First-principles data

crystal	space group	theory	result
CaHI	P4/nmm	r2SCAN+rVV10	average phonon frequency of the Ca atoms 171 cm⁻¹; average phonon frequency of the H atoms 899 cm⁻¹; average phonon frequency of the I atoms 78 cm⁻¹
CuO3Ta	C2/m	r2SCAN	average phonon frequency of the Cu atoms 159 cm⁻¹; average phonon frequency of the Ta atoms 177 cm⁻¹; average phonon frequency of the O atoms 459 cm⁻¹
BiCaO6Ru	P-31c	r2SCAN	average phonon frequency of the Ca atoms 194 cm⁻¹; average phonon frequency of the Bi atoms 140 cm⁻¹; average phonon frequency of the Ru atoms 258 cm⁻¹; average phonon frequency of the O atoms 417 cm⁻¹
wurtzite MgSe	P6_3mc	r2SCAN+rVV10	average phonon frequency of the Mg atoms 250 cm⁻¹; average phonon frequency of the Se atoms 135 cm⁻¹
IPaS2	Pmmn	r2SCAN+rVV10	average phonon frequency of the Pa atoms 111 cm⁻¹; average phonon frequency of the S atoms 240 cm⁻¹; average phonon frequency of the I atoms 79 cm⁻¹
C8H4KNO2	P2_1/c	r2SCAN+rVV10	average phonon frequency of the K atoms 126 cm⁻¹; average phonon frequency of the C atoms 881 cm⁻¹; average phonon frequency of the O atoms 487 cm⁻¹; average phonon frequency of the N atoms 673 cm⁻¹; average phonon frequency of the H atoms 1650 cm⁻¹
CrO	Cccm	r2SCAN+U	average phonon frequency of the Cr atoms 239 cm⁻¹; average phonon frequency of the O atoms 469 cm⁻¹
AlTa2O6	P42/mnm	r2SCAN	average phonon frequency of the Al atoms 404 cm⁻¹; average phonon frequency of the Ta atoms 169 cm⁻¹; average phonon frequency of the O atoms 473 cm⁻¹
Au3F8	P21/c	r2SCAN+rVV10	average phonon frequency of the Au atoms 130 cm⁻¹; average phonon frequency of the F atoms 317 cm⁻¹
As2Ba2Mn3O2	I4/mmm	r2SCAN	average phonon frequency 179 cm⁻¹; Debye temperature ΘD based on the mean phonon frequency ⟨ω⟩ 344 K; width of the widest forbidden frequency range between phonon bands 10 cm⁻¹; vibrational zero-point energy 33.4 meV/atom; specific isochoric heat capacity cv at T = 298 K 0.336 J/g·K
Dy3CoGaSe7	P63	r2SCAN	average phonon frequency of the Dy atoms 92 cm⁻¹; average phonon frequency of the Co atoms 129 cm⁻¹; average phonon frequency of the Ga atoms 186 cm⁻¹; average phonon frequency of the Se atoms 144 cm⁻¹
Ca3LaP3	P2_13	r2SCAN	average phonon frequency of the Ca atoms 171 cm⁻¹; average phonon frequency of the La atoms 106 cm⁻¹; average phonon frequency of the P atoms 215 cm⁻¹
AlBa3N3	P6_3/m	r2SCAN	average phonon frequency of the Ba atoms 92 cm⁻¹; average phonon frequency of the Al atoms 395 cm⁻¹; average phonon frequency of the N atoms 366 cm⁻¹
tetragonal CuF3K	I4/mcm	r2SCAN	average phonon frequency of the K atoms 124 cm⁻¹; average phonon frequency of the Cu atoms 222 cm⁻¹; average phonon frequency of the F atoms 253 cm⁻¹
TiCoRuAl	F-43m	r2SCAN	average phonon frequency 254 cm⁻¹; Debye temperature ΘD based on the mean phonon frequency ⟨ω⟩ 488 K; width of the widest forbidden frequency range between phonon bands 26 cm⁻¹; vibrational zero-point energy 47.3 meV/atom; specific isochoric heat capacity cv at T = 298 K 0.372 J/g·K
InS	R3m	r2SCAN+rVV10	average phonon frequency of the In atoms 82 cm⁻¹; average phonon frequency of the S atoms 206 cm⁻¹
AuO	C2/c	r2SCAN	average phonon frequency of the Au atoms 130 cm⁻¹; average phonon frequency of the O atoms 481 cm⁻¹
Ba3Bi2O16P4	C2/c	r2SCAN	average phonon frequency of the Ba atoms 98 cm⁻¹; average phonon frequency of the Bi atoms 100 cm⁻¹; average phonon frequency of the P atoms 627 cm⁻¹; average phonon frequency of the O atoms 476 cm⁻¹
ZnInGaTe2Se2	C2	r2SCAN+rVV10	average phonon frequency of the Zn atoms 139 cm⁻¹; average phonon frequency of the In atoms 121 cm⁻¹; average phonon frequency of the Ga atoms 170 cm⁻¹; average phonon frequency of the Te atoms 111 cm⁻¹; average phonon frequency of the Se atoms 145 cm⁻¹
Cl6PbRb2	Fm-3m	r2SCAN+rVV10	average phonon frequency of the Rb atoms 56 cm⁻¹; average phonon frequency of the Pb atoms 106 cm⁻¹; average phonon frequency of the Cl atoms 150 cm⁻¹
MgO6PtTe	P-31c	r2SCAN	average phonon frequency of the Mg atoms 261 cm⁻¹; average phonon frequency of the Pt atoms 208 cm⁻¹; average phonon frequency of the Te atoms 256 cm⁻¹; average phonon frequency of the O atoms 498 cm⁻¹
CaHfO6W	P-31c	r2SCAN	average phonon frequency of the Ca atoms 193 cm⁻¹; average phonon frequency of the Hf atoms 149 cm⁻¹; average phonon frequency of the W atoms 185 cm⁻¹; average phonon frequency of the O atoms 459 cm⁻¹
AgF6MgRu	P-31c	r2SCAN	average phonon frequency of the Ag atoms 85 cm⁻¹; average phonon frequency of the Mg atoms 325 cm⁻¹; average phonon frequency of the Ru atoms 240 cm⁻¹; average phonon frequency of the F atoms 293 cm⁻¹
IrSbSe4	C2/m	r2SCAN+rVV10	average phonon frequency of the Ir atoms 149 cm⁻¹; average phonon frequency of the Sb atoms 146 cm⁻¹; average phonon frequency of the Se atoms 167 cm⁻¹
N2O3Zr3	Cm	r2SCAN	average phonon frequency of the Zr atoms 225 cm⁻¹; average phonon frequency of the O atoms 415 cm⁻¹; average phonon frequency of the N atoms 531 cm⁻¹
Cu2Na2O6Te	C2/m	r2SCAN	average phonon frequency of the Na atoms 207 cm⁻¹; average phonon frequency of the Cu atoms 202 cm⁻¹; average phonon frequency of the Te atoms 248 cm⁻¹; average phonon frequency of the O atoms 444 cm⁻¹
CaNi2O4	P2/c	r2SCAN+U	average phonon frequency of the Ca atoms 222 cm⁻¹; average phonon frequency of the Ni atoms 306 cm⁻¹; average phonon frequency of the O atoms 446 cm⁻¹
K2LiAlH6	R-3m	r2SCAN	average phonon frequency of the K atoms 126 cm⁻¹; average phonon frequency of the Li atoms 317 cm⁻¹; average phonon frequency of the Al atoms 294 cm⁻¹; average phonon frequency of the H atoms 956 cm⁻¹
ORb6Te2	P-3m1	r2SCAN+rVV10	average phonon frequency of the Rb atoms 73 cm⁻¹; average phonon frequency of the O atoms 249 cm⁻¹; average phonon frequency of the Te atoms 66 cm⁻¹
MnRhS4Ti	Cm	r2SCAN	average phonon frequency of the Mn atoms 140 cm⁻¹; average phonon frequency of the Rh atoms 151 cm⁻¹; average phonon frequency of the Ti atoms 218 cm⁻¹; average phonon frequency of the S atoms 253 cm⁻¹
MgFeSn2O6	P1	r2SCAN+U	average phonon frequency of the Mg atoms 304 cm⁻¹; average phonon frequency of the Fe atoms 196 cm⁻¹; average phonon frequency of the Sn atoms 212 cm⁻¹; average phonon frequency of the O atoms 449 cm⁻¹
elpasolite Cs2F6NaY	-	r2SCAN	average phonon frequency of the Cs atoms 67 cm⁻¹; average phonon frequency of the Na atoms 190 cm⁻¹; average phonon frequency of the Y atoms 197 cm⁻¹; average phonon frequency of the F atoms 223 cm⁻¹